Calculated properties

Within DFT-HSE06, the F-vacancy pair (F(O)–V(Mg)) in magnesium oxide (MgO) (Fm-3m, no. 225) (lowest-energy configuration for each charge state) (remark: the supercell may bias an open shell's anisotropy; not checked against measurements) is found to have a minimum dE_f/dε over defect orientations for biaxial tensile strain in the (001) plane, charge state 0 of -73 meV/%, an upper bound over defect orientations of the formation energy change per unit tensile biaxial strain in the (001) plane, defect charge 0 of -6 meV/%, a strain derivative of the defect formation energy for uniaxial stress along [110] (tensile strain positive), charge state 0, minimum over defect orientations of -35 meV/% and a strain derivative of the defect formation energy for uniaxial stress along [110] (tensile strain positive), charge state 0, maximum over defect orientations of -3 meV/%.
wurtzite AlN alloyed with Gd at 8.33% of the cation sites ((0001) layer under equibiaxial strain of +1%, one Al44Gd4N48 special quasi-random cell, domain-wall-free polarity inversion through the h-BN-like layered structure) was studied in DFT (LDA) (remark: the same calculation in r2SCAN+rVV10 missed its lab check; real films switch at far lower fields), where its ideal coercive field from the steepest point of the switching energy profile, forward equals 29.9 MV/cm and its intrinsic coercive field for backward switching, from the steepest slope of the energy path equals 29.8 MV/cm.
The reaction imidazole → C3H3N2* + H* (by C-H scission, with the H going to the surface's N) on pristine (100) surface of TiN (lateral cell area: 1.16 nm²) was studied in optB88-vdW//r2SCAN+rVV10 (remark: not checked against measurements; its electronic state is in doubt), where its ΔE_rxn (separated reactants → adsorbed products) equals -0.30 eV.
Within B2GP-PLYP-D3(BJ)//ωB97X-D3(BJ), the gas-phase dissociative ionization e⁻ + PMe3 → PMe2 + CH3⁺ + 2 e⁻ (remark: not checked against measurements) is found to have a thermodynamic threshold (T = 0 K) of 12.79 eV.
Within PBE0-D3(BJ), gaseous Zn(C2H5)(hfac) (hfac: hexafluoroacetylacetonate) is found to have a μ of 0.50 D, a HOMO energy (E_HOMO) of -7.63 eV, a calculated H-L gap of 4.70 eV, an E_ZPE of 346.5 kJ/mol and an entropy S°(T) at T = 298 K of 561 J/(mol K).
Within DFT-r2SCAN, a substitutional Co impurity at the B site in zinc-blende boron phosphide (net charge: +1, unpaired electrons: 1) (remark: rough, as its spin state depends on the k-points) is found to have an on-site spring constant k_min of cobalt in the most compliant direction of 18.9 eV/Å², a middle eigenvalue of the on-site force-constant matrix of Co of 18.9 eV/Å² and an on-site IFC of Co (stiffest axis) of 24.1 eV/Å².
Within LAK on r2SCAN geometries, a Zn atom (bonded to 4 O; 3.16 Å from the defect) at interstitial H (charge -1; as H on metal; nearest metals Zn at 1.6 Å, Zn at 2.7 Å, Zn at 2.8 Å, Zn at 3.0 Å and Zn at 3.2 Å) in amorphous Ga-Zn oxide (Ga:Zn = 1:5) (remark: such values missed their lab check; a learned potential made the glass; usually not the lowest form at this charge; includes a lasting rearrangement of the glass) is found to have a ⁶⁷Zn C_Q of -21.2 MHz.
the gas-phase dissociative electron attachment e⁻ + PH2(SH) → PH(SH)⁻ + H was studied in r2SCAN-D4//ωB97X-D3(BJ) (remark: not checked against measurements), where its thermodynamic threshold (T = 0 K) equals 1.84 eV.